First-principles data

LiTl5Ag4S10 (space group I-4)
functional: r2SCAN+rVV10
bulk modulus: 51 GPa

Nb2Be17 (space group C2/m)
functional: r2SCAN meta-GGA
bulk modulus: 141 GPa
experimental value: Nb2Be17 (hR19, R-3m): bulk modulus = 141 GPa

Ti4NiAg5 (space group P4/mmm)
functional: r2SCAN meta-GGA
bulk modulus: 118 GPa

La4NiRu2Si (space group Pm)
functional: r2SCAN+rVV10
bulk modulus: 66 GPa